DFT results

HSE06-D3(BJ)//r2SCAN+rVV10 gives the reaction Mn(NMe2)2* → Mn vacancy + Mn(NMe2)2(g) at a top Mn atom (originally bonded to 5 Cl) on (10-14) MnCl2 surface (1.58 nm² slab cell) (remark: not checked against measurements) an etch product desorption energy of 3.57 eV. RPBE//r2SCAN+rVV10 gives the reaction Al(dmae)* + 2 F* → AlF2(dmae)(g) (dmae = 2-dimethylaminoethoxide) at the added Al atom (originally bonded to 5 F) on α-AlF3(01-12) decorated with a single added AlF3 unit (1.92 nm² slab cell) (remark: not checked against measurements) an etch product desorption energy of 1.20 eV. RPBE//r2SCAN+rVV10 predicts that the reaction Ni(NMe3)* + 2 Cl* → NiCl2(NMe3)(g) at the added Ni atom (originally bonded to 4 Cl) on NiCl2(10-14) carrying one additional NiCl2 formula unit (1.44 nm² slab cell) (remark: not checked against measurements) has an etch product desorption energy of 0.34 eV. HSE06-D3(BJ)//r2SCAN+rVV10 predicts that the reaction HfBr4* → Hf vacancy + HfBr4(g) at a top Hf atom (originally bonded to 6 F; already out on the surface, 6.3 Å from its lattice site) on HfO2(-111) (monoclinic, fluorinated surface, 18.3 F/nm²) (rebuilt surface, 1.31 nm² simulation cell) (remark: not checked against measurements; a state may be metastable; the surface has many rebuilt forms, and lower ones may exist; the surface is metastable, as it has a lower form) has an etch product desorption energy of 2.40 eV. RPBE//r2SCAN+rVV10 gives the reaction Hf(PMe3)2* + 4 F* → Hf vacancy + HfF4(PMe3)2(g) at a top Hf atom (originally bonded to 6 F) on amorphous HfOF2 (a-HfOF2) (1.39 nm² slab cell) (remark: not checked against measurements; a state may be metastable; one site of one small amorphous model) an etch product desorption energy of -0.27 eV. rev-vdW-DF2//r2SCAN+rVV10 gives the reaction Hf(CO)2* + 4 F* → HfF4(CO)2(g) at the added Hf atom (originally bonded to 6 F) on HfF4(100) carrying one additional HfF4 formula unit (1.52 nm² slab cell) (remark: not checked against measurements) an etch product desorption energy of 1.62 eV. rev-vdW-DF2//r2SCAN+rVV10 predicts that the reaction Ni(hfac)2* → Ni vacancy + Ni(hfac)2(g) at a top Ni atom (originally bonded to 5 F) on (110) NiF2 surface (1.20 nm² slab cell) (remark: not checked against measurements; a structure isn't fully relaxed; another spin state is close in energy; crowded by its periodic images) has an etch product desorption energy of 2.02 eV. rev-vdW-DF2//r2SCAN+rVV10 gives the reaction La(OiPr)* + 2 Cl* → La vacancy + LaCl2(OiPr)(g) at a top La atom (originally bonded to 8 Cl) on (10-10) LaCl3 surface (1.96 nm² slab cell) (remark: not checked against measurements) an etch product desorption energy of 4.51 eV.